Relaxed structures from a DFT study of Zr on Al's site next to interstitial N in AlN (P63mc)

They can include metastable forms, forms that only their symmetry keeps from distorting, and reference structures, such as a clean host or a free molecule. Many lattices were held, and may come from another functional. Learned potentials proposed many of the starting structures, and made any amorphous part.

A supercell with the defect (79 Al, 81 N and 1 Zr atoms), relaxed in r2SCAN:
161
Lattice="-12.4285 0 0 6.2142 -5.3817 9.9579 -1.5536 13.4542 0" pbc="T T T"
Al -6.213 1.792 0.004
Al -3.108 1.797 0.001
Al -9.299 1.869 0.023
Al -7.746 4.505 0.007
Al -4.664 4.474 0.003
Al -12.432 7.18 0.005
Al -9.3 7.158 0.011
Al -6.205 7.173 0.006
Al -3.128 7.153 0.003
Al -10.828 9.796 0.025
Al -1.603 9.812 0.02
Al -7.752 9.856 0.006
Al -4.668 9.858 0.004
Al -9.246 12.549 0.027
Al -3.17 12.545 0
Al -6.214 12.558 0.007
N -10.301 -0.368 1.796
N -12.593 11.798 1.796
N -7.661 -0.927 1.905
N -4.64 -0.895 1.901
N -1.579 -0.903 1.9
N -6.206 1.785 1.898
N -3.098 1.79 1.899
N -0.011 1.841 1.899
N -9.243 1.946 1.908
N -10.875 4.508 1.901
N -7.726 4.525 1.907
N -4.661 4.465 1.905
N -1.564 4.497 1.896
N -9.292 7.149 1.913
N -3.137 7.122 1.905
N -6.196 7.174 1.912
N -0.001 7.177 1.9
N -1.642 9.726 1.905
N -10.794 9.783 1.903
N -7.735 9.848 1.91
N -4.667 9.858 1.912
Al -7.776 0.882 2.477
Al -4.656 0.894 2.489
Al -1.542 0.896 2.493
Al -10.82 1.158 2.55
Al -6.212 3.571 2.488
Al -3.102 3.582 2.487
Al -0.012 3.633 2.492
Al -9.285 3.681 2.501
Al -4.673 6.246 2.508
Al -10.874 6.297 2.488
Al -7.738 6.29 2.513
Al -1.555 6.285 2.487
Al -9.277 8.937 2.501
Al -3.159 8.891 2.503
Al -6.203 8.955 2.51
Al 0.008 8.987 2.478
Al -10.817 11.626 2.463
Al -7.72 11.641 2.503
Al -4.68 11.655 2.498
Al -1.742 11.483 2.553
N -9.321 -1.793 4.372
N -6.203 -1.794 4.399
N -3.109 -1.791 4.393
N -0.034 -1.807 4.415
N -7.774 0.899 4.384
N -4.659 0.896 4.39
N -1.55 0.9 4.39
N 1.545 0.936 4.412
N -9.321 3.611 4.398
N -6.214 3.577 4.386
N -3.1 3.584 4.385
N -0.001 3.602 4.39
N -7.754 6.286 4.425
N -4.669 6.269 4.423
N -1.552 6.281 4.385
N 1.552 6.287 4.385
N -9.312 8.968 4.395
N -6.209 8.96 4.424
N -3.117 8.956 4.398
N -0.002 8.979 4.385
Al 1.549 -0.893 4.944
Al -7.772 -0.896 4.965
Al -4.66 -0.893 4.988
Al -1.565 -0.887 4.998
Al -9.311 1.809 4.988
Al -6.217 1.785 4.976
Al -3.106 1.792 4.978
Al -0.012 1.812 4.995
Al -7.759 4.477 4.979
Al -4.659 4.46 4.973
Al -1.555 4.49 4.98
Al 1.552 4.497 4.983
Al -9.329 7.182 4.975
Al -6.209 7.175 5.029
Al -3.099 7.17 4.978
Al 0 7.185 4.97
Al -1.558 9.849 4.996
Al -7.773 9.873 4.979
Al -4.651 9.874 4.981
Al 1.554 9.872 4.967
N -6.235 -3.566 6.865
N -3.086 -3.566 6.867
N -0.001 -3.593 6.89
N 3.104 -3.584 6.874
N -7.776 -0.889 6.869
N -4.659 -0.892 6.884
N -1.55 -0.887 6.885
N 1.548 -0.897 6.855
N -6.215 1.79 6.879
N -3.102 1.786 6.874
N -0.003 1.801 6.885
N 3.104 1.791 6.879
N -7.77 4.458 6.865
N -4.654 4.453 6.863
N -1.552 4.485 6.877
N 1.551 4.488 6.88
N -9.345 7.186 6.862
N -3.085 7.18 6.866
N 0 7.181 6.868
N -6.21 7.177 6.993
Al -7.835 6.241 7.424
Al -4.594 6.235 7.418
Al -6.215 9.053 7.426
Al -6.224 -1.772 7.464
Al -3.1 -1.774 7.477
Al 0.002 -1.793 7.464
Al 3.101 -1.789 7.457
Al -7.772 0.9 7.467
Al -4.658 0.903 7.472
Al -1.549 0.901 7.477
Al 1.549 0.891 7.46
Al -6.215 3.581 7.473
Al -3.093 3.572 7.471
Al 0.001 3.59 7.475
Al 3.096 3.577 7.472
Al -1.539 6.276 7.469
Al 1.54 6.28 7.467
Al -3.108 8.969 7.476
Al 0.003 8.97 7.468
Al 3.102 8.976 7.463
N -4.666 -4.254 9.291
N -4.476 6.168 9.3
N 4.468 6.172 9.289
N -1.566 -4.49 9.38
N 1.556 -4.486 9.368
N 4.669 -4.485 9.373
N 0.002 -1.8 9.366
N 3.105 -1.793 9.363
N -6.233 -1.737 9.362
N -3.086 -1.738 9.367
N -4.657 0.916 9.371
N -1.536 0.902 9.37
N 1.545 0.877 9.362
N 4.653 0.912 9.367
N 3.073 3.547 9.363
N -6.216 3.601 9.376
N -3.07 3.55 9.363
N 0.006 3.578 9.37
N -1.516 6.266 9.36
N 1.518 6.269 9.364
Zr -6.187 7.164 9.823
Al -6.237 -3.51 9.956
Al -4.659 -0.875 9.956
Al 4.645 -0.873 9.956
